Simulation summary

According to HSE12s+SOC, Al1 Ru3 Ta2 in P4/mmm has a density of states within about 0.2 eV of the Fermi level of 0.443 states/eV per atom.
At the DFT (PBEsol) level, Hf1 O2 in Pmn2₁ (+1.12% shear deformation between [100] and [010]) shows a static dielectric constant of 20.8. Experimentally, unstrained Hf1 O2 (phase not stated) has a static permittivity of 24.
At the rVV10 level, Pt1 S2 Se2 Sn1 in P3m1 shows a volume of 22.8 Å³/atom.
At the DFT (r2SCAN) level, As2 Ga3 In2 P3 in R3m shows a mean electron effective mass of 0.07 m_e.
At the MACE-MPA-0 (machine-learned potential) level, CoSb2 in I4/mcm shows an elastic constant C44 of 12.55 GPa, a Poisson's ratio (Hill average) of 0.390, a longitudinal speed of sound in a polycrystal of 4.118 km/s, a transverse speed of sound in a polycrystal of 1.747 km/s and an elastic Debye temperature of 218.2 K.
According to SevenNet-0+D3(BJ) (machine-learned potential), Ga2 S3 Te2 in C2/m has a volume of 25.7 Å³/atom.
According to DFT (PBEsol), Sc3 Se1 Te2 in P-3m1 (-1.5% [0001] uniaxial strain) has a density of states within about 0.2 eV of the Fermi level of 0.720 states/eV per atom, an energy relative to the unstrained cell of 0.809 meV/atom and a uniaxial stress, positive in tension of -0.790 GPa.
According to DFT (PBEsol), Ba1 Mg3 O4 in Cmmm has a hole mass (harmonic mean over directions) of 1.044 m_e.
At the DFT (LDA) level, Ag2 Ca1 La1 in Fm-3m shows a formation energy of -0.30 eV/atom.
According to DFT (PBEsol), Ba2 Po1 Te1 in P4/mmm has a theoretical band gap of 1.36 eV.
At the DFT (r2SCAN) level, Na2 S3 Se1 Sn1 Zn1 in Cm shows a mean electronic relative permittivity of 4.415 and a long-wavelength refractive index (mean over directions) of 2.101.
At the DFT (r2SCAN) level, K1 La1 S1 Se1 in R3m shows a static dielectric constant of 11.9.
At the hybrid DFT (HSE06) level, Au1 Cu1 Zr2 in I4/mmm shows a theoretical band gap of 0.00 eV.
At the DFT (PBEsol) level, Ni1 Pt1 Te10 in C2/m shows a volume of 27.5 Å³/atom.
According to DFT (PBEsol), Mg1 Sc4 Zr1 in P4/mmm has a theoretical band gap of 0.00 eV.
At the HISS level, C1 S2 Sc4 Se1 in P2/m shows a density of states within about 0.2 eV of the Fermi level of 0.241 states/eV per atom.
According to r2SCAN+rVV10, Mo2 S7 Se1 W2 in P1 has a mean electron effective mass of 0.75 m_e.
According to HISS, Ba3GaN3 in P63/m has a theoretical smallest direct gap of 1.635 eV.
According to DFT (PBEsol), Al1 Ba2 Ga3 Se8 in Pm has a static dielectric constant of 9.8.
According to optPBE-vdW, C5 Mo2 Ta2 W1 in P3m1 has a formation energy of -0.23 eV/atom.
At the DFT (PBEsol) level, Cd2 In1 Li1 Se4 in I-42m shows an elastic Debye temperature of 186.0 K.
At the DFT (PBEsol) level, Lu1 Rb1 S2 in P6₃/mmc (cell parameters taken from RbScS₂) shows a lowest optical phonon at the zone centre (negative if imaginary) of 43.36 cm⁻¹, a mean electronic relative permittivity of 5.483, a long-wavelength refractive index (mean over directions) of 2.342 and a birefringence (extraordinary less ordinary index) of -0.241.
According to MACE-MPA-0 (machine-learned potential), ordered Sc₂In₀.₅Al₀.₅ in P-6m2 has a shear modulus (Hill average) of 47.14 GPa, a Young's modulus (Hill average) of 114.9 GPa, an elastic constant C11 of 128.0 GPa, an elastic constant C12 of 45.44 GPa, an elastic constant C13 of 32.51 GPa and an elastic constant C33 of 136.2 GPa.
At the PBEsol0 level, H6 Os1 Th1 in R-3m (at a pressure of 4 GPa) shows a theoretical smallest direct gap of 4.425 eV.
At the DFT (PBEsol) level, Al1 Au1 Ti1 in Immm shows a lowest optical phonon at the zone centre (negative if imaginary) of 78.07 cm⁻¹, an electron-phonon coupling constant λ of 0.518 and an electrons' mean free path at 300 K of 3.241 nm.
At the HSE06+D3(BJ) level, Hf1 S6 Ti1 Zr1 in Cm (-1.2% [010] uniaxial strain) shows a theoretical band gap of 1.27 eV.
According to hybrid DFT (HSE06), Mo1 S3 in Pnma has a theoretical smallest direct gap of 1.871 eV.
At the DFT (r2SCAN) level, Bi1 Br5 Cl1 Li2 Rb1 in P1 shows a highest zone-centre vibration of the computed cell of 259.4 cm⁻¹ and an energy of mixing from RbLi2BiCl6 and RbLi2BiBr6 in the R-3 structure of 0.038 meV/atom.
At the DFT (PBEsol) level, Al5 Ni4 Ru1 in P4/mmm shows a formation energy of -0.67 eV/atom.
According to OFR2, Ti6GaSi in P-6m2 (remark: doubtful: it includes the strain energy of another functional's geometry) has a formation energy of -0.40 eV/atom.
At the DFT (PBEsol) level, ZrV2N3 in P4/mmm (on the lattice of ZrTi2N3) shows a net magnetic moment of 0.17 μB/atom.
At the DFT (r2SCAN) level, Sr2AuO2Br in R-3m (on the lattice of Ba2AuO2Br) shows a lowest optical phonon at the zone centre (negative if imaginary) of 41.37 cm⁻¹, a mean electronic relative permittivity of 3.354, a long-wavelength refractive index (mean over directions) of 1.831 and a birefringence (extraordinary less ordinary index) of 0.035.